DFT results

Q: What does r2SCAN molecular dynamics give for the recoil ejection of F from the surface of (111) surface of copper, initially bare, with 4.6 fluorine atoms added per square nanometer (single trajectory, topmost F bonded to 3 Cu atoms of the slab and given 4.279 eV of kinetic energy along the outward normal, 0.66 nm² supercell, T = 0 K) (remark: the fragment may still share charge with the slab where its flight was stopped)?
A: The net upward shift of the fluorine atom 8.35 fs into the trajectory is 0.53 Å, the net upward shift of the fluorine atom 18.13 fs into the trajectory is 1.06 Å, the net upward shift of the fluorine atom 28.1 fs into the trajectory is 1.50 Å and the net upward shift of the fluorine atom 42.79 fs into the trajectory is 2.04 Å.

Q: What does ωB97X-D3(BJ) give for the gas-phase association complex of MoO2Br2 and cyclo-(OSiH2OSiH2OSiH2OSiH2) preceding formation of MoO2(OSiH2OSiH2OSiH2OSiH2Br)Br (singlet; second reactant: a molecular model of a siloxane ring of four Si; surface modeled: silica)?
A: The r(Si–Br) for the bond made in the reaction is 4.19 Å and the Mayer bond index of the Si-Br bond that the reaction creates is 0.00.

Task: estimate the DFT-HSE06 result for orthorhombic ScCd7 (space group Cmcm) (r²SCAN geometry, a < c < b setting).
Answer: areal ballistic conductance for transport normal to the (111) plane 0.432 ×10¹⁵ S/m²

Task: estimate the DD-PBE0 on HSE06 geometries result for Ti on Si's site next to interstitial H in β-Si3N4 (space group P63/m) (charge 0, spin 1/2, about Cs symmetry, nucleus: Si with 4 N at 1.67 to 1.75 Å, 3.02 Å from the atom with the most spin, mean of 2 alike).
Answer: net spin within the atom's Voronoi cell 0.005 electrons

Task: estimate the scalar-relativistic ωB97M-V result for an isolated pair of neutral Ru atoms (lowest electronic state found, head-on collision, by centre-of-mass energy) (remark: not checked against measurements).
Answer: apsis of the collision at 1 eV 1.674 Å, apsis of the collision at 3 eV 1.613 Å, apsis of the collision at 10 eV 1.490 Å, apsis of the collision at 30 eV 1.330 Å, apsis of the collision at 100 eV 1.116 Å and apsis of the collision at 300 eV 0.907 Å

Q: What does ωB97M-V/C-PCM//B3LYP-D4 give for aqueous Si-O scission with HF as the etching species (Si(OH)F2-OSi(OH)3 cluster for SiO2) (1 M etchant, 3 more waters treated explicitly, associative channel) (remark: this method missed its lab check)?
A: The Gibbs energy change ΔG for forming the prereaction complex from the separated reactants at 25 °C is 11.8 kJ/mol, the ΔG of TS1 for Si-F bond formation at 25 °C with respect to the separate reactants is 34.8 kJ/mol, the G_rel of the 1st intermediate (adduct, T = 25 °C, referenced to separated reactants) is 18.0 kJ/mol, the ΔG(separated reactants → TS2) at 25 °C (H transfer) is 31.6 kJ/mol, the Gibbs energy ΔG of the 2nd intermediate (addition complex) relative to the infinitely separated reactants at 25 °C is 26.2 kJ/mol and the relative Gibbs energy of the post-reaction complex (25 °C, separated reactants as zero) is 28.8 kJ/mol.

Task: estimate the DFT-r2SCAN result for a freestanding 0.77-nm-thick (100)-oriented thin film of orthorhombic nickel monosilicide (space group Pnma) (conduction along [010] at 300 K, partitioned by atomic-sphere projection weights, slab of 12 atomic layers cleaved to leave Si 0.87 Å above the underlying Ni plane on each face, ordered array of 5.4 O adatoms per nm² on the upper face).
Answer: G_layer/G_total (ballistic, layer 6 from the top, Ni) 11.7 %, G_layer/G_total (ballistic, layer 7 from the top, Ni) 10.9 %, G_layer/G_total (ballistic, layer 8 from the top, Si) 3.2 %, G_layer/G_total (ballistic, layer 9 from the top, Si) 2.7 %, G_layer/G_total (ballistic, layer 10 from the top, Ni) 13.2 % and G_layer/G_total (ballistic, layer 11 from the top, Ni) 15.6 %

Q: What does optB88-vdW//rev-vdW-DF2 give for CH3NCCH2 adsorbed on Al/Ni-terminated NiAl(110) (remark: the same calculation in rev-vdW-DF2 missed its lab check)?
A: The Ead (negative = bound) is -1.91 eV and the formation energy relative to CH4(g), NH3(g) and H2(g) is 3.12 eV.

Q: What does r2SCAN+rVV10 give for Pca2₁ HfO2 with 12.5% Sc on cation sites and 6.25% F on anion sites (fully relaxed, single Hf28Sc4O60F4 SQS)?
A: The mean Born charge of scandium is 3.94 e, the mean Born charge of hafnium is 5.14 e, the mean Born charge of oxygen is -2.56 e and the mean Born charge of fluorine is -1.53 e.

Task: estimate the DFT-HSE06 result for Ti in an interstitial position in baddeleyite (zirconia) (remark: a lower state may be missing; less sure for a partly filled d or f shell; the host's gap may be too narrow; this method missed its lab check).
Answer: ε(4+/3+) − Ev 2.53 eV, Ec − ε(4+/3+) 2.73 eV, ε(3+/2+) − Ev 3.23 eV, Ec − ε(3+/2+) 2.03 eV, ε(2+/+) − Ev 4.10 eV and Ec − ε(2+/+) 1.17 eV

Q: What does r2SCAN ΔSCF give for a substitutional Si impurity at the Ga site neighboring a substitutional Li impurity at the Zn site in monoclinic IGZO (space group P2/m) (Ga and Zn ordered in rows, charge 0, atom: Li with 5 O at 1.95 to 2.41 Å, part of the defect) (remark: such values missed their lab check, which had only other elements)?
A: The Li 1s XPS chemical shift vs. Li on the Zn site (q = -1) is 0.60 eV, the Li 1s BE shift due to initial-state effects, relative to the Li-on-Zn defect at q = -1 is 0.54 eV and the final-state contribution to the Li 1s core-level shift relative to Li on the Zn site in charge state -1 is 0.06 eV.

Task: estimate the DFT-r2SCAN result for a Zn atom (bonded to 4 O; to 5 O without the defect; 2.62 Å from the defect) at interstitial H (charge -1; as a hydroxyl; nearest metals Zn at 2.5 Å, Zn at 2.6 Å, Zn at 2.7 Å, In at 2.8 Å and Zn at 3.0 Å) in amorphous In-Zn oxide (In:Zn = 1:1) (remark: such values missed their lab check; a learned potential made the glass; it may ionize in a larger cell; metals trap two of the electrons, and in HSE06 such forms are almost never as stable as charge +1; includes a lasting rearrangement of the glass).
Answer: ⁶⁷Zn NQCC (C_Q) 35.6 MHz and quadrupolar asymmetry 0.83

Task: estimate the r2SCAN + T-matrix and Boltzmann transport result for a substitutional Si impurity at the As site in indium arsenide (q = -1, no scattering by free electrons or holes) (remark: this method missed its lab check on dopants that give free carriers; the defect's scattering is probably a little low; the host's gap nearly or wholly closes in this functional).
Answer: lattice thermal conductivity at 300 K for a defect concentration of 1 × 10¹⁷ cm⁻³ 24.2 W m⁻¹ K⁻¹, phononic thermal conductivity at 300 K with 1 × 10¹⁸ defects per cubic centimeter 24.1 W m⁻¹ K⁻¹, κ_lat(300 K) at a defect concentration of 1×10¹⁹ cm⁻³ 23.7 W m⁻¹ K⁻¹, κ_latt(300 K) at a defect concentration of 1×10²⁰ cm⁻³ 20.7 W m⁻¹ K⁻¹ and κ_lat(300 K) at a defect concentration of 1×10²¹ cm⁻³ 13.0 W m⁻¹ K⁻¹

Q: What does r2SCAN+rVV10 give for the band of the antisymmetric Hf-O stretch of O bonded to four Hf (mixed with the skeletal bend at Hf bonded to two Cl and three O; skeletal bend at Hf bonded to six O; one mode per cell) at the reacting site before the step (O)2HfCl2* + H2O → (O)2HfCl(OH)* + HCl (earlier: HfCl4 binds at O-H and loses Cl as HCl, then the grafted group loses Cl as HCl to another O-H) on HfO2(-111) (monoclinic, hydroxylated, terminal OH 2.3/nm², bridging OH 2.3/nm²) (in-plane cell area of 1.3 nm²)?
A: The d_avg of the bonds involved in the stretching mode is 2.092 Å and the axial component of the bond's Cartesian interatomic force constant is 7.3 eV/Å².

Q: What does detailed balance with unit sticking on r2SCAN+rVV10//rev-vdW-DF2 give for N(CH3)3 adsorbed on the Al-terminated Al3Ti(110) surface (remark: the same calculation in rev-vdW-DF2 missed its lab check on binding energies)?
A: The common logarithm of the desorption rate coefficient k_des in s⁻¹ at 200 °C is 5.7, the common logarithm of the desorption rate coefficient k_des in s⁻¹ at 300 °C is 7.5 and the common logarithm of the desorption rate coefficient k_des in s⁻¹ at 400 °C is 8.8.

Q: What does PBEsol on rescaled r2SCAN geometries give for a free-standing 0.76 nm thick (100) film of Rh (space group Fm-3m) (4 atomic layers, with 6.9 N atoms/nm² adsorbed in an ordered layer on the top face, 300 K, current along [011]) (remark: not checked against measurements)?
A: The ballistic conductance divided by width (Gb/W) is 12.7 G₀/nm, the ballistic conductance per unit area is 1.30 ×10¹⁵ S/m², the Sharvin conductance per unit area relative to the bulk value is 0.559 and the bulk-normalized conductivity (CRTA, same τ as bulk) is 0.347.

Task: estimate the PBEsol ΔSCF on r2SCAN+rVV10 geometries result for an O atom (bonded to 2 H, and to Si of the surface) of intact adsorbed H2O on bare Si(100), with buckled dimers (p(2×2)) (coverage 0.85 per nm²).
Answer: O 1s binding energy (referenced to the vacuum level of the adsorbate-free surface, calibrated to one measured line) 539.79 eV

Task: estimate the LAK on r2SCAN geometries result for an H atom (of a hydroxyl; nearest O at 0.979 and 1.87 Å; its O has In at 2.12 Å (which has 5 O), In at 2.31 Å (6 O)) at interstitial H (charge +1; as a hydroxyl; nearest metals In at 2.5 Å, Ga at 2.6 Å, In at 2.7 Å, In at 2.7 Å and In at 2.8 Å) in amorphous In-Ga-Zn oxide (In:Ga:Zn = 3:1:1) (remark: such values missed their lab check, which had only other elements; a learned potential made the glass).
Answer: quadrupolar coupling C_Q(²H) 0.248 MHz and quadrupolar asymmetry 0.04

Task: estimate the r2SCAN+rVV10 result for the etch step (*O)3SiCl + HF(g) → (*O)2SiClF + *OH (HF breaking the Si-O back bond) on α-cristobalite SiO2(101) with 4.9 single silanols per nm² (1.63 nm² cell) (remark: not checked against measurements).
Answer: initial-state adsorption energy Ead (negative for binding) -0.66 eV, reaction energy ΔEr (product relative to isolated reactants) 0.52 eV and reaction energy E_rxn of product formation at the best site located, referenced to infinitely separated reactants -0.46 eV

Task: estimate the ωB97X-D3(BJ) result for gaseous ScCl2(OEt)⁻ (doublet, anion of: dichloro(ethoxo)scandium).
Answer: Hirshfeld atomic charge of Sc 0.22 e, Hirshfeld charge per Cl atom -0.42 e, Hirshfeld partial charge of the ethoxo group -0.39 e, Hirshfeld atomic spin population of scandium 0.93, Hirshfeld spin density on each chlorine atom 0.02 and net Hirshfeld spin of the OC2H5 fragment 0.03

Task: estimate the transition-state theory on ωB97M-V//r2SCAN+rVV10 result for the reaction O-H* + Ru(EtCp)(NC4H4) → O-Ru(EtCp)* + pyrrole (Ru(EtCp)(NC4H4) = (ethylcyclopentadienyl)(pyrrolyl)ruthenium) on a-Ta2O5 (4.7 OH/nm²) (cell footprint 1.27 nm², gas pressure set to 10 Pa) (remark: not checked against measurements; one patch of a glass that a learned potential made; the slab has a lower form).
Answer: Arrhenius desorption energy E_des of the gaseous product, T = 250 °C 0.88 eV and log10 k in s⁻¹ for the product desorption step at 250 °C 8.8

Task: estimate the PBEsol ΔSCF on r2SCAN+rVV10 geometries result for a surface Ti atom (bonded to 8 Si, and to Cl of the adsorbate; 0.1 Å above the adsorbate-free surface's top heavy atom) beside intact adsorbed HfCl4 on bare C54-TiSi2(001) (coverage 0.64 per nm²) (remark: its lab check passed, but had no case like this; the thin slab distorts; the surface is metastable, as it has a lower form; partly dissociated, with a bond stretched by over 18%; its calibration, in a metal, may not carry over).
Answer: Ti 2p3/2 core-level binding energy relative to EF (calibrated against one experimental peak) 454.06 eV

Task: estimate the DFT-PBEsol result for Ce-doped t-ZrO2 (P42/nmc) at 12.5% of cation sites, with dopants filling successive neighbouring cation planes perpendicular to the polar-phase c axis (unstrained Zr28Ce4O64 supercell) (remark: the same calculation in r2SCAN+rVV10 missed its lab check).
Answer: εr^S (static, mean) 48.5, lowest principal clamped static permittivity ε^S 22.7, intermediate principal value of the clamped static dielectric tensor 56.5 and largest principal low-frequency dielectric constant, clamped (fixed strain) 66.4

Q: What does harmonic transition-state theory on rev-vdW-DF2 give for the Langmuir–Hinshelwood step CuI(ad) + Al(CH3CH(CH2)CH3)3(ad) → Cu(ad) + Al(CH3CH(CH2)CH3)3I(ad) on Al-terminated θ-CuAl2(001) (remark: this method missed its lab check on barriers; the surface itself rearranges; only an estimate, as no saddle converged; further bonds break past the saddle)?
A: The log10 kb (s⁻¹ per site, unit coverages) at 300 °C is 0.7.

Task: estimate the DFT (LDA) result for antipolar orthorhombic HfO2 (Pbca) with 6.25% of the cations replaced by Ta and 3.12% of the anions by N (fully relaxed, single Hf30Ta2O62N2 SQS) (remark: not checked against measurements).
Answer: energy relative to the polar orthorhombic Pca2_1 phase -18.3 meV per formula unit

Q: What does r2SCAN ΔSCF on r2SCAN+rVV10 geometries give for a C atom (bonded to 2 H, C and Ru) of intact adsorbed RuCpEt(CO)2 on Mo(110)-(2×1) with 0.5 ML of O in threefold hollow sites (coverage 0.89 × 10¹⁴ cm⁻²) (remark: not checked against measurements)?
A: The core-level C 1s binding-energy shift (relative to C bonded to 2 H, C and Ru in gaseous RuCpEt(CO)2, after adding the adsorbate-free surface's work function) is -1.08 eV, the initial-state part of the C 1s shift (relative to C bonded to 2 H, C and Ru in gaseous RuCpEt(CO)2, after adding the adsorbate-free surface's work function) is 0.96 eV and the final-state (screening) part of the C 1s shift (relative to C bonded to 2 H, C and Ru in gaseous RuCpEt(CO)2, after adding the adsorbate-free surface's work function) is -2.04 eV.

Task: estimate the r2SCAN ΔSCF on r2SCAN+rVV10 geometries result for a C atom (in C5H7O2; bonded to O and 2 C, and to Ru of the surface) of the adsorbed product of the step Cu(acac)2 → Cu(acac)* + acac* on bare Ru(0001) surface (coverage 0.99 × 10¹⁴ cm⁻²) (remark: its lab check passed, but had no case like this; the product may have lower forms).
Answer: C 1s core-level binding energy relative to EF (calibrated against one experimental peak) 285.96 eV

Q: What does DFT-r2SCAN give for Sb substituting for Si at the coincidence interface of Si-terminated CoSi2(111) with N-terminated WC-type TaN(0001) (one solute atom per 0.86 nm², matched at 7:12 surface cells, rotated by 10.9°, TaN strained by -2.2% and -2.2%) (remark: not checked against measurements; an idealized interface, with no sites tried inside the TaN; a lower structure may exist; the clean interface may be only metastable)?
A: The segregation energy at the most stable site, relative to a substitutional site in bulk CoSi2 (negative = favorable segregation) is -0.73 eV.

Q: What does DFT-r2SCAN give for SiGe (F-43m) at a substitutional P doping level of 3.7×10²⁰ cm⁻³ (Ge-site dopant fraction x = 1.56%) (non-SOC calculation, ordered alloy host at its undoped r2SCAN lattice constants, periodic neutral impurity array) (remark: not checked against measurements)?
A: The root-mean-square matrix element for electron scattering by dopants, multiplied by the cell volume, at wavevector transfer 0.57 Å⁻¹ and 0.04 eV from the band edge is 10 eV Å³.

Task: estimate the ωB97M-V//ωB97X-D3(BJ) result for the gas-phase ion-pair formation e⁻ + GeMe3(NSi2H6) → GeMe2(NSi2H6)⁺ + CH3⁻ + e⁻ (remark: not checked against measurements).
Answer: minimum energy thermochemically required for the reaction at 0 K 9.45 eV

Q: What does a collision-limit estimate on ωB97M(2)//PBE0-D3(BJ) give for the gas-phase reaction AsMe2Ph → AsMe2 + Ph (remark: not checked against measurements)?
A: The log₁₀ of the upper-bound high-pressure-limit rate coefficient in s⁻¹ at 200 °C is -16.6, the log₁₀ of the upper-bound high-pressure-limit rate coefficient in s⁻¹ at 300 °C is -10.3 and the log₁₀ of the upper-bound high-pressure-limit rate coefficient in s⁻¹ at 400 °C is -5.9.

Task: estimate the r2SCAN+rVV10 result for a free-standing (001) film of 10 cation layers cut from rutile (P42/mnm) TiO2 (at -2% biaxial strain, bare) (remark: not checked against measurements).
Answer: effective coordination number in cation layer 7, counted from the surface with the higher vacuum level 5.4, effective coordination number in cation layer 8, counted from the surface with the higher vacuum level 5.3, effective coordination number in cation layer 9, counted from the surface with the higher vacuum level 4.8 and effective coordination number in cation layer 10, counted from the surface with the higher vacuum level 3.9